We ran TM on Sb_Se in HgAl2SeTe3 (space group No. 1) (1 in 5) (remark: doubtful: it includes the strain energy of another functional's geometry) and found that its substitution energy E_sub is 2.07 eV.

When Mn_Ge in Fe3Ge (space group No. 221) (1 in 8) is calculated with PBEsol (remark: doubtful), the substitution energy E_sub is 0.39 eV.